{"formula": "tetragonal ordered Mg0.5Zn0.5Se", "sg": "I-42d", "case": "substitutional antimony on the magnesium site (Sb_Mg), substituted fraction x = 1/8", "xc": "DD-RSH-CAM", "remark": "doubtful", "total magnetization of the cell [μ_B]": 0.499, "maximum local spin moment [μ_B]": 0.230}
{"formula": "YGaF6", "sg": "Fm-3m", "case": "neutral Ga vacancy, 32-atom cell", "xc": "r2SCAN+rVV10", "total magnetization of the cell [μ_B]": 3, "maximum local spin moment [μ_B]": 0.495}
{"formula": "α-copper gallium oxide", "case": "substitutional molybdenum on the copper site (Mo_Cu), 14.3% Mo-doped", "xc": "r2SCAN+rVV10", "total magnetization of the cell [μ_B]": 5}
{"formula": "rhombohedral Cl1 Sb1 Se1", "sg": "R-3m", "case": "substitutional germanium on the antimony site (Ge_Sb), substituted fraction x = 1/8", "xc": "rVV10", "remark": "doubtful", "total magnetization of the cell [μ_B]": 0.344, "maximum local spin moment [μ_B]": 0.048}
{"formula": "trigonal sodium sulfite (Na2SO3)", "sg": "P-3", "case": "neutral sulfur monovacancy (V_S), 36 atoms/cell", "xc": "TPSS", "total magnetization of the cell [μ_B]": 4, "maximum local spin moment [μ_B]": 1.025}
{"formula": "rhombohedral Mg3 S2 Se5 Zn4", "sg": "R3m", "case": "neutral magnesium monovacancy (V_Mg) (next to 1 S and 3 Se), 42 atoms/cell", "xc": "LDA", "total magnetization of the cell [μ_B]": 0.000, "maximum local spin moment [μ_B]": 0.000}
{"formula": "rhombohedral Al2 B2 Ca1 O7", "sg": "R32", "case": "substitutional cadmium on the aluminum site (Cd_Al), substituted fraction x = 1/8", "xc": "TASK", "total magnetization of the cell [μ_B]": 0.995, "maximum local spin moment [μ_B]": 0.470}
{"formula": "AmO2", "sg": "Fm-3m", "case": "neutral O vacancy, 24-atom cell", "xc": "HSE06", "total magnetization of the cell [μ_B]": 42, "maximum local spin moment [μ_B]": 4.986}
{"formula": "trirutile nickel tantalate", "case": "substitutional tellurium on the tantalum site (Te_Ta), substituted fraction x = 1/8", "xc": "PBEsol", "remark": "doubtful: the moment doesn't fit the electron count, so bands are partly filled on this k-mesh", "total magnetization of the cell [μ_B]": 7.667, "maximum local spin moment [μ_B]": 1.550}
{"formula": "chalcopyrite cadmium germanium arsenide", "case": "substitutional manganese on the cadmium site (Mn_Cd), substituted fraction x = 1/8", "xc": "PBEsol", "total magnetization of the cell [μ_B]": 4.924, "maximum local spin moment [μ_B]": 3.960}
{"formula": "trigonal Al5 As1 In1 Sb5", "sg": "P3m1", "case": "substitutional lead on the aluminum site (Pb_Al) (site 1 of 5), substituted fraction x = 1/20", "xc": "HLE16", "remark": "doubtful: the moment doesn't fit the electron count, so bands are partly filled on this k-mesh", "total magnetization of the cell [μ_B]": 0.558, "maximum local spin moment [μ_B]": 0.064}
{"formula": "pyrite-type SiN2", "case": "substitutional cadmium on the silicon site (Cd_Si), 6.25% Cd-doped", "xc": "PBEsol", "total magnetization of the cell [μ_B]": 1.938, "maximum local spin moment [μ_B]": 0.235}
{"formula": "orthorhombic strontium orthogermanate (Sr2GeO4)", "sg": "Ama2", "case": "substitutional fluorine on the oxygen site (F_O) (site 1 of 3), substituted fraction x = 1/24", "xc": "PBEsol", "total magnetization of the cell [μ_B]": 1, "maximum local spin moment [μ_B]": 0.123}
{"formula": "monoclinic Pd1 Pt1 S4", "sg": "P21/c", "case": "substitutional iodine on the sulfur site (I_S) (next to 2 Pd and 1 S), 6.25% I-doped", "xc": "r2SCAN+rVV10", "total magnetization of the cell [μ_B]": 1, "maximum local spin moment [μ_B]": 0.411}
{"formula": "α-silver gallium oxide", "sg": "R-3m", "case": "substitutional ruthenium on the gallium site (Ru_Ga), substituted fraction x = 1/7", "xc": "vdW-DF-cx", "total magnetization of the cell [μ_B]": 1.074, "maximum local spin moment [μ_B]": 0.850}
{"formula": "Li6CoO4", "sg": "P42/nmc", "case": "As substituting for O, 1 in 16", "xc": "TASK", "total magnetization of the cell [μ_B]": 13, "maximum local spin moment [μ_B]": 2.751}